Relaxed structures from a DFT study of CH4 adsorbed on Al/Rh-terminated RhAl(110) precovered with 7.9 CH3 per nm²

They can include metastable forms and reference structures, such as a clean host or a free molecule. Learned potentials proposed many of the starting structures, and made any amorphous part.

A slab (Al32C9H28Rh32), relaxed in rev-vdW-DF2 with the first 32 atoms held:
101
Lattice="10.3569 0 0 -3.4523 9.7646 0 0 0 25" pbc="T T F"
Rh 0.863 1.221 6
Al 3.452 1.221 6
Rh 6.042 1.221 6
Al 8.631 1.221 6
Al 0 3.662 6
Rh 2.589 3.662 6
Al 5.178 3.662 6
Rh 7.768 3.662 6
Rh -0.863 6.103 6
Al 1.726 6.103 6
Rh 4.315 6.103 6
Al 6.905 6.103 6
Al -1.726 8.544 6
Rh 0.863 8.544 6
Al 3.452 8.544 6
Rh 6.042 8.544 6
Al 0 0 8.114
Rh 2.589 0 8.114
Al 5.178 0 8.114
Rh 7.768 0 8.114
Rh -0.863 2.441 8.114
Al 1.726 2.441 8.114
Rh 4.315 2.441 8.114
Al 6.905 2.441 8.114
Al -1.726 4.882 8.114
Rh 0.863 4.882 8.114
Al 3.452 4.882 8.114
Rh 6.042 4.882 8.114
Rh -2.589 7.324 8.114
Al 0 7.324 8.114
Rh 2.589 7.324 8.114
Al 5.179 7.324 8.114
Rh 0.838 1.238 10.189
Rh 6.068 1.202 10.19
Rh 2.616 3.643 10.189
Rh 7.74 3.681 10.189
Rh -0.837 6.084 10.19
Rh 4.289 6.121 10.188
Rh 6.068 8.525 10.189
Rh 0.839 8.561 10.189
Al 3.454 1.217 10.27
Al 8.634 1.221 10.269
Al 0 3.658 10.269
Al 5.182 3.663 10.27
Al 1.73 6.103 10.271
Al 6.905 6.099 10.27
Al -1.722 8.544 10.27
Al 3.453 8.541 10.271
Rh -0.859 2.438 12.331
Rh 6.043 4.881 12.338
Rh 2.592 7.321 12.342
Rh -0.857 9.761 12.336
Al 1.742 2.426 12.361
Rh 4.347 2.419 12.361
Al 6.924 2.433 12.362
Al -1.712 4.867 12.362
Rh 0.892 4.858 12.36
Al 3.469 4.873 12.361
Rh -2.558 7.301 12.361
Al 0.018 7.313 12.361
Al 5.193 7.31 12.362
Rh 4.348 9.745 12.36
Al -3.433 9.755 12.361
Al 1.742 9.751 12.361
C 2 0.417 14.403
C 8.861 2.888 14.385
C 5.452 5.3 14.409
C 2.021 7.725 14.419
C 4.682 2.177 14.497
C 1.224 4.604 14.496
C -2.218 7.066 14.497
C 4.698 9.516 14.496
H 1.03 0.018 14.736
H 2.052 1.464 14.736
H 7.889 2.491 14.718
H 8.911 3.937 14.718
H 4.482 4.9 14.741
H 5.505 6.348 14.741
H 9.1 0.175 14.846
H 1.141 3.567 14.846
H 1.052 7.324 14.752
H 2.076 8.773 14.752
H 4.611 1.14 14.851
H -0.717 2.337 14.93
H 5.627 2.605 14.855
H 6.236 4.745 14.944
H 2.175 5.019 14.855
H 8.051 6.032 14.855
H 2.807 7.169 14.95
H -1.264 7.479 14.851
H 4.623 8.481 14.855
H -0.669 9.627 14.94
H 7.334 0.328 14.955
H 3.859 2.747 14.955
H 0.409 5.182 14.955
H 7.328 7.652 14.955
H 9.852 1.072 17.292
H 0.567 2.508 17.288
H 1.273 0.863 17.364
C 0.432 1.492 17.68
H 0.39 1.527 18.774

A slab (Al32C9H28Rh32), relaxed in rev-vdW-DF2 with the first 32 atoms held:
101
Lattice="10.3569 0 0 -3.4523 9.7646 0 0 0 25" pbc="T T F"
Rh 0.863 1.221 6
Al 3.452 1.221 6
Rh 6.042 1.221 6
Al 8.631 1.221 6
Al 0 3.662 6
Rh 2.589 3.662 6
Al 5.178 3.662 6
Rh 7.768 3.662 6
Rh -0.863 6.103 6
Al 1.726 6.103 6
Rh 4.315 6.103 6
Al 6.905 6.103 6
Al -1.726 8.544 6
Rh 0.863 8.544 6
Al 3.452 8.544 6
Rh 6.042 8.544 6
Al 0 0 8.114
Rh 2.589 0 8.114
Al 5.178 0 8.114
Rh 7.768 0 8.114
Rh -0.863 2.441 8.114
Al 1.726 2.441 8.114
Rh 4.315 2.441 8.114
Al 6.905 2.441 8.114
Al -1.726 4.882 8.114
Rh 0.863 4.882 8.114
Al 3.452 4.882 8.114
Rh 6.042 4.882 8.114
Rh -2.589 7.324 8.114
Al 0 7.324 8.114
Rh 2.589 7.324 8.114
Al 5.179 7.324 8.114
Rh 0.847 1.235 10.185
Rh 6.057 1.204 10.187
Rh 2.589 3.662 10.208
Rh 7.768 3.662 10.185
Rh -0.879 6.119 10.187
Rh 4.331 6.088 10.185
Rh 0.863 8.544 10.214
Rh 6.042 8.544 10.188
Al 3.451 1.216 10.259
Al 8.634 1.223 10.27
Al 5.178 3.648 10.265
Al 0.001 3.676 10.265
Al 1.727 6.108 10.259
Al 6.901 6.101 10.27
Al 3.456 8.537 10.266
Al -1.73 8.551 10.266
Rh 4.288 2.414 12.316
Al 6.908 2.419 12.337
Al -1.729 4.904 12.338
Rh 0.89 4.909 12.316
Rh 2.587 7.326 12.32
Al 5.172 7.299 12.35
Rh -0.861 9.761 12.319
Al 0.007 0.024 12.35
Al 5.191 0.016 12.411
Al 1.714 2.434 12.388
Rh -0.856 2.485 12.366
Rh 6.034 4.838 12.366
Al 3.465 4.889 12.388
Al -0.012 7.307 12.411
Rh 7.751 7.336 12.366
Rh 4.332 9.752 12.366
C 1.943 0.562 14.339
C 4.907 1.711 14.312
C 0.267 5.61 14.311
C 3.232 6.76 14.341
C 7.686 0.014 14.524
C -0.69 2.542 14.522
C 5.867 4.781 14.522
C -2.51 7.309 14.524
H 4.946 0.643 14.604
H 1.944 1.623 14.643
H 3.231 5.7 14.645
H 0.232 6.678 14.604
H 0.994 0.14 14.699
H 5.83 2.163 14.698
H -0.658 5.161 14.696
H 4.18 7.183 14.702
H 2.757 0.071 14.89
H 7.657 1.034 14.916
H 9.706 1.531 14.937
H 4.057 2.134 14.861
H 8.765 3.039 14.912
H 0.183 3.105 14.863
H 4.994 4.217 14.862
H 6.769 4.284 14.913
H 1.114 5.182 14.86
H 5.827 5.791 14.937
H 7.875 6.29 14.916
H 2.416 7.25 14.891
H 6.941 7.799 14.914
H -1.639 7.86 14.892
H 3.364 9.227 14.892
H 5.141 9.29 14.914
H 2.608 3.688 15.809
C 2.571 3.623 16.905
H 1.928 2.782 17.195
H 3.585 3.466 17.291
H 2.162 4.557 17.308

A slab (Al32C9H28Rh32), relaxed in rev-vdW-DF2 with the first 32 atoms held:
101
Lattice="10.3569 0 0 -3.4523 9.7646 0 0 0 25" pbc="T T F"
Rh 0.863 1.221 6
Al 3.452 1.221 6
Rh 6.042 1.221 6
Al 8.631 1.221 6
Al 0 3.662 6
Rh 2.589 3.662 6
Al 5.178 3.662 6
Rh 7.768 3.662 6
Rh -0.863 6.103 6
Al 1.726 6.103 6
Rh 4.315 6.103 6
Al 6.905 6.103 6
Al -1.726 8.544 6
Rh 0.863 8.544 6
Al 3.452 8.544 6
Rh 6.042 8.544 6
Al 0 0 8.114
Rh 2.589 0 8.114
Al 5.178 0 8.114
Rh 7.768 0 8.114
Rh -0.863 2.441 8.114
Al 1.726 2.441 8.114
Rh 4.315 2.441 8.114
Al 6.905 2.441 8.114
Al -1.726 4.882 8.114
Rh 0.863 4.882 8.114
Al 3.452 4.882 8.114
Rh 6.042 4.882 8.114
Rh -2.589 7.324 8.114
Al 0 7.324 8.114
Rh 2.589 7.324 8.114
Al 5.179 7.324 8.114
Rh 0.837 1.239 10.188
Rh 6.068 1.202 10.19
Rh 2.616 3.643 10.189
Rh 7.742 3.68 10.189
Rh -0.836 6.084 10.189
Rh 4.29 6.121 10.189
Rh 6.068 8.525 10.189
Rh 0.838 8.562 10.188
Al 3.453 1.218 10.27
Al 8.633 1.221 10.271
Al 0.001 3.659 10.27
Al 5.181 3.662 10.271
Al 1.73 6.104 10.27
Al 6.905 6.1 10.271
Al -1.723 8.544 10.269
Al 3.453 8.541 10.271
Rh -0.863 2.443 12.342
Rh 6.041 4.882 12.344
Rh 2.589 7.324 12.342
Rh -0.863 9.762 12.336
Al 1.737 2.43 12.36
Rh 4.34 2.421 12.359
Al 6.918 2.434 12.361
Al -1.715 4.872 12.361
Rh 0.889 4.865 12.355
Al 3.466 4.875 12.361
Rh -2.563 7.305 12.357
Al 0.014 7.316 12.36
Al 5.19 7.313 12.361
Rh 4.342 9.747 12.359
Al -3.438 9.759 12.361
Al 1.737 9.754 12.362
C 2.006 0.4 14.408
C 8.938 2.841 14.424
C 5.485 5.276 14.426
C 2.029 7.721 14.424
C 4.695 2.159 14.492
C 1.273 4.595 14.481
C -2.181 7.038 14.486
C 4.72 9.482 14.488
H 1.037 0.001 14.742
H 2.061 1.447 14.741
H 9.124 0.139 14.839
H 4.613 1.122 14.843
H 7.969 2.439 14.759
H 5.649 2.572 14.847
H 1.196 3.557 14.828
H -1.361 3.887 14.758
H 4.517 4.875 14.761
H 2.227 5.009 14.835
H 8.1 6.001 14.838
H 5.544 6.323 14.76
H 1.062 7.317 14.758
H -1.228 7.455 14.836
H 4.648 8.444 14.84
H 2.083 8.768 14.758
H -0.631 2.284 14.949
H 2.819 7.166 14.949
H -0.662 9.609 14.941
H 7.358 0.289 14.957
H 3.883 2.737 14.956
H 6.273 4.717 14.95
H 0.462 5.17 14.952
H 7.364 7.613 14.955
H 0.806 1.372 17.314
H 1.157 3.129 17.325
H 2.5 1.945 17.388
C 1.471 2.15 17.708
H 1.421 2.153 18.803

A slab (Al32C9H28Rh32), relaxed in rev-vdW-DF2 with the first 32 atoms held:
101
Lattice="10.3569 0 0 -3.4523 9.7646 0 0 0 25" pbc="T T F"
Rh 0.863 1.221 6
Al 3.452 1.221 6
Rh 6.042 1.221 6
Al 8.631 1.221 6
Al 0 3.662 6
Rh 2.589 3.662 6
Al 5.178 3.662 6
Rh 7.768 3.662 6
Rh -0.863 6.103 6
Al 1.726 6.103 6
Rh 4.315 6.103 6
Al 6.905 6.103 6
Al -1.726 8.544 6
Rh 0.863 8.544 6
Al 3.452 8.544 6
Rh 6.042 8.544 6
Al 0 0 8.114
Rh 2.589 0 8.114
Al 5.178 0 8.114
Rh 7.768 0 8.114
Rh -0.863 2.441 8.114
Al 1.726 2.441 8.114
Rh 4.315 2.441 8.114
Al 6.905 2.441 8.114
Al -1.726 4.882 8.114
Rh 0.863 4.882 8.114
Al 3.452 4.882 8.114
Rh 6.042 4.882 8.114
Rh -2.589 7.324 8.114
Al 0 7.324 8.114
Rh 2.589 7.324 8.114
Al 5.179 7.324 8.114
Rh 0.888 1.203 10.189
Rh 6.015 1.239 10.19
Rh 7.792 3.645 10.189
Rh 2.563 3.681 10.189
Rh -0.89 6.122 10.189
Rh 4.341 6.084 10.188
Rh 0.89 8.525 10.189
Rh 6.015 8.563 10.189
Al 3.448 1.22 10.269
Al 8.629 1.224 10.27
Al -0.004 3.662 10.27
Al 5.177 3.665 10.271
Al 1.726 6.106 10.27
Al 6.901 6.103 10.271
Al -1.727 8.548 10.269
Al 3.449 8.543 10.27
Rh 2.585 0.003 12.331
Rh 9.488 2.445 12.336
Rh 6.038 4.884 12.342
Rh 2.588 7.324 12.338
Al 5.159 0.008 12.362
Rh 7.736 0.022 12.36
Al 10.341 0.015 12.361
Al 1.707 2.451 12.361
Rh 4.282 2.46 12.36
Al 6.889 2.454 12.361
Rh 0.832 4.904 12.36
Al 3.438 4.895 12.362
Al 8.613 4.893 12.361
Al -0.014 7.339 12.362
Al 5.162 7.332 12.361
Rh 7.739 7.348 12.36
C -0.276 2.026 14.404
C 6.608 4.482 14.421
C 3.176 6.908 14.41
C -0.233 9.318 14.386
C 7.4 0.265 14.497
C 3.931 2.69 14.496
C 0.49 5.141 14.497
C 7.403 7.603 14.495
H -0.329 0.978 14.736
H 0.694 2.423 14.737
H 3.123 5.86 14.743
H 4.147 7.307 14.743
H -0.283 8.269 14.719
H 0.739 9.715 14.719
H 7.471 1.302 14.85
H 2.981 2.266 14.846
H 6.553 3.434 14.754
H -0.465 4.729 14.85
H 7.576 4.883 14.754
H -2.872 8.64 14.845
H 2.44 0.104 14.93
H 9.297 2.58 14.94
H 4.005 3.725 14.855
H 5.821 5.038 14.95
H 0.577 6.175 14.854
H 6.452 7.188 14.854
H 2.392 7.462 14.944
H 3.001 9.603 14.854
H 4.747 2.114 14.955
H 1.3 4.555 14.955
H -2.138 7.026 14.955
H 4.769 9.46 14.955
H 2.154 1.333 17.295
H -2.336 9.637 17.283
H 0.372 1.5 17.359
C 1.226 0.89 17.677
H 1.264 0.854 18.772

A slab (Al32C9H28Rh32), relaxed in rev-vdW-DF2 with the first 32 atoms held:
101
Lattice="10.3569 0 0 -3.4523 9.7646 0 0 0 25" pbc="T T F"
Rh 0.863 1.221 6
Al 3.452 1.221 6
Rh 6.042 1.221 6
Al 8.631 1.221 6
Al 0 3.662 6
Rh 2.589 3.662 6
Al 5.178 3.662 6
Rh 7.768 3.662 6
Rh -0.863 6.103 6
Al 1.726 6.103 6
Rh 4.315 6.103 6
Al 6.905 6.103 6
Al -1.726 8.544 6
Rh 0.863 8.544 6
Al 3.452 8.544 6
Rh 6.042 8.544 6
Al 0 0 8.114
Rh 2.589 0 8.114
Al 5.178 0 8.114
Rh 7.768 0 8.114
Rh -0.863 2.441 8.114
Al 1.726 2.441 8.114
Rh 4.315 2.441 8.114
Al 6.905 2.441 8.114
Al -1.726 4.882 8.114
Rh 0.863 4.882 8.114
Al 3.452 4.882 8.114
Rh 6.042 4.882 8.114
Rh -2.589 7.324 8.114
Al 0 7.324 8.114
Rh 2.589 7.324 8.114
Al 5.179 7.324 8.114
Rh 0.837 1.239 10.19
Rh 6.066 1.203 10.189
Rh 2.613 3.645 10.189
Rh 7.741 3.681 10.189
Rh -0.837 6.084 10.188
Rh 4.289 6.122 10.19
Rh 6.069 8.525 10.189
Rh 0.836 8.563 10.189
Al 3.451 1.224 10.27
Al 8.627 1.22 10.269
Al -0.001 3.665 10.271
Al 5.174 3.662 10.27
Al 1.723 6.103 10.271
Al 6.904 6.106 10.27
Al -1.729 8.543 10.27
Al 3.452 8.548 10.269
Rh 7.763 0.003 12.33
Rh 4.309 2.446 12.336
Rh 0.86 4.885 12.342
Rh 7.766 7.325 12.337
Rh 2.557 0.022 12.361
Al 5.162 0.016 12.361
Al 10.337 0.008 12.362
Al 1.71 2.455 12.361
Al 6.885 2.451 12.361
Rh 9.461 2.461 12.36
Al 3.434 4.893 12.362
Rh 6.01 4.905 12.361
Al 8.616 4.896 12.362
Al -0.017 7.333 12.362
Rh 2.56 7.349 12.36
Al 5.165 7.339 12.362
C 4.908 2.022 14.402
C 1.434 4.479 14.418
C -1.996 6.905 14.408
C 4.953 9.315 14.383
C 2.226 0.263 14.498
C 9.115 2.687 14.497
C 5.674 5.138 14.498
C 2.233 7.599 14.498
H 4.857 0.974 14.734
H 5.879 2.421 14.733
H -2.049 5.857 14.74
H -1.026 7.304 14.74
H 4.903 8.266 14.715
H 5.925 9.711 14.715
H 8.165 2.263 14.847
H 1.379 3.432 14.751
H 2.403 4.88 14.751
H 2.317 8.636 14.849
H 7.627 0.101 14.928
H 2.296 1.299 14.852
H 4.125 2.575 14.94
H -1.168 3.721 14.857
H 4.721 4.725 14.852
H 0.648 5.035 14.949
H 5.762 6.171 14.856
H 1.282 7.184 14.857
H 7.577 7.459 14.944
H -2.172 9.599 14.856
H -0.425 2.11 14.954
H 6.486 4.552 14.955
H 3.049 7.021 14.955
H -0.404 9.458 14.955
H 7.488 1.379 17.303
H 5.708 1.581 17.33
H 2.971 9.703 17.302
C 6.545 0.962 17.677
H 6.561 0.949 18.773
